Simulation summary

Formula  Space group  Case  Functional  Remark  Calculated electronic band gap [eV]  experiment
t-barium tetrafluorostannate  -  two-dimensional crystal, 2 layers  GLLB-SC  -  5.58  -
ordered Ga0.25Al0.75Sb  Pm  -  PBEsol  -  0.51  -
Ba2CaB2O6  C2/m  (100)-oriented surface, 8.4 Å film  PBE+D3(BJ)  doubtful  3.58  -
cubic aluminum phosphide  -  -  HSEsol  -  2.23  band gap 2.52 eV (zincblende, 300 K, indirect)